Calculated properties

We ran harmonic transition-state theory on rev-vdW-DF2 on the reaction MoH2(EtCp)2* → MoH2(cyclo[C(CHCH3)CHCHCHCH])(EtCp)* + H* on Mo(110) precovered with 1.7 (EtCp) per nm² (1.75 nm² cell) (remark: this method missed its lab check on clean surfaces' barriers; an adsorbate's ring lies on the surface, and has nearly left its metal; may be too fast, as any rise to the separated fragments isn't counted) and found that its log10 of the forward rate coefficient in s⁻¹ at 200 °C is 6.0, its log10 of the forward rate coefficient in s⁻¹ at 300 °C is 7.2 and its log10 of the forward rate coefficient in s⁻¹ at 400 °C is 8.1.

When an unsupported (112̄0) film with a thickness of 1.23 nm, made of Al3 Cu2 [No. 164] (number of atomic layers: 6, T: 300 K, transport axis: [0001]) is calculated with PBEsol on rescaled r2SCAN geometries (remark: not checked against measurements), the ballistic electrical conductance per unit width with a rigid -0.2 eV shift of the Fermi level is 8.39 G₀/nm, the ballistic electrical conductance per unit width with a rigid -0.1 eV shift of the Fermi level is 8.34 G₀/nm, the ballistic electrical conductance per unit width with a rigid +0.1 eV shift of the Fermi level is 8.41 G₀/nm and the ballistic electrical conductance per unit width with a rigid +0.2 eV shift of the Fermi level is 8.50 G₀/nm.

When SiFCH₃* dissociating to CH₃* + SiF* on Mo/Si-terminated tetragonal MoSi₂ (110) is calculated with harmonic transition-state theory on rev-vdW-DF2 (remark: this method missed its lab check on barriers), the log10 of the forward rate coefficient in s⁻¹ at 200 °C is 4.6, the log10 of the forward rate coefficient in s⁻¹ at 300 °C is 5.8, the log10 of the forward rate coefficient in s⁻¹ at 400 °C is 6.7 and the log10 of the reverse rate constant in s⁻¹ at 300 °C, per site at unit coverages is 9.9.

When Al1 As1 [No. 216] (under uniaxial compression along [110], all other stress components relaxed) is calculated with RPBE (remark: not checked against measurements; in r2SCAN an instability sets in before the peak), the ideal compressive strength (first maximum of the true stress) is 23.5 GPa and the compressive ε_eng at σ_peak is 17.3 %.

When Ni₂Si in the amorphous state (rapid quench from the liquid, moments initialised ferromagnetically) is calculated with r2SCAN on PBEsol geometries (remark: this functional tends to overestimate metals' moments; a learned potential made the glass), the mean local moment magnitude is 0.00 μB and the maximum atomic magnetic moment magnitude is 0.00 μB.

When the reaction H(g) + Cl* → HCl(g) (abstraction by a radical) at a surface Sn atom next to Ge on Cl-covered Ge(001)-2×1 (surface supercell of 2.56 nm²) is calculated with HSE06-D3(BJ)//r2SCAN+rVV10 with a CCSD(T) cluster correction (remark: not checked against measurements), the pre-reaction adsorption energy, negative when bound is -0.02 eV, the ΔE_rxn from the separated reactants to the separated products is -1.13 eV, the reaction energy to the adsorbed product state, referenced to the separated reactants, before desorption is -1.38 eV and the energy of desorption of the gaseous product is 0.25 eV.

We ran r2SCAN ΔSCF on an N atom (bonded to 5 Ti at 2.01 to 2.17 Å and 1 La at 2.37 Å; bonded to the added La; 1.2 Å into the electrode from the electrode's outer plane that the polarization points towards) at La on Ti's site (0.3 Å outside the electrode's outer plane that the polarization points towards) in a stack of orthorhombic Hf0.5Zr0.5O2 between TiN(111) electrodes with 5.6 more O per nm² (remark: atoms' shifts narrowly missed their lab check; one small model of the interface; the oxide has a head-to-head domain wall) and found that its defect-induced shift in the N 1s binding energy of the same atom is -0.61 eV.

When an O atom (bonded to 3 Zn at 1.87 to 1.91 Å) in amorphous In-Zn-O with In:Zn = 1:2 (melt-quench model no. 6, without defects) is calculated with HSE06 on r2SCAN geometries (remark: such values missed their lab check; a learned potential made the glass), the ¹⁷O NMR quadrupolar coupling parameter C_Q is 5.03 MHz.

When a substitutional N impurity at the Se site (N_Se) in rhombohedral Bi₂Se₃ [No. 166] (Wyckoff 6c, CN = 3 (Bi), d_avg = 2.85 Å) is calculated with DD-RSH-CAM, the distance between N and its nearest neighbor Bi in the -1 charge state is 2.22 Å and the Δr(N) from the lattice site, q = -1 is 0.75 Å.

We ran HSE06 on N on As's site next to Sn on Ga's site in zinc-blende GaAs [F-43m] (in its lowest form at each charge) and found that its ΔEf (q = 0) at a hydrostatic volume change ΔV/V0 = -1.5% is -102 meV, its ΔEf (q = 0) at a hydrostatic volume change ΔV/V0 = +1.5% is 96 meV, its ΔEf at -2% biaxial strain in the (001) plane, lowest-energy defect orientation, q = 0 is -180 meV, its ΔEf at +2% biaxial strain in the (001) plane, lowest-energy defect orientation, q = 0 is 129 meV, its change in defect formation energy at -1% strain under uniaxial stress along [110] for charge state 0, most favorable orientation is -65 meV and its change in defect formation energy at +1% strain under uniaxial stress along [110] for charge state 0, most favorable orientation is 7 meV.

When the removal of one surface atom as CCl4(g) on Cl/diamond(100), coverage 19.8 Cl nm⁻², adsorbed on the clean 2×1 reconstruction with symmetric dimers (cell area 1.01 nm²) is calculated with RPBE//r2SCAN+rVV10 (remark: not checked against measurements; a rebuilt layer, which a real surface needn't reach; an upper bound; r2SCAN+rVV10's magnetism here may be an artefact), the removal energy at the easiest site found, with any ligands taken from the surface is -1.76 eV.

When the Ca-Li pair (Ca_Ga–Liᵢ) in alpha-GaN (charge +1, spin 1/2, about Cs symmetry, nucleus: Ga with 4 N at 1.91 to 2.00 Å, 2.0 Å from the atom with the most spin) is calculated with HSE06 (remark: the isotropic part lacks core polarization), the isotropic hf interaction constant a of ⁶⁹Ga is -67.8 MHz and the b(⁶⁹Ga) (axial hf term, A∥ = a + 2b) is -2.34 MHz.